Simulation summary

Ca2MgTeS2 [No. 15]
functional: PBEsol
remark: doubtful: the cell and its end members may not have kept one structure
enthalpy of mixing ΔH_mix from the Immm end members Ca2MgS3 and Ca2MgTe3: 54.54 meV/atom

Ca4Mg2Te5S [No. 12]
functional: r2SCAN+D3(BJ)-ATM
remark: doubtful: it includes the strain energy of another functional's geometry
enthalpy of mixing ΔH_mix from the Immm end members Ca2MgS3 and Ca2MgTe3: 32.09 meV/atom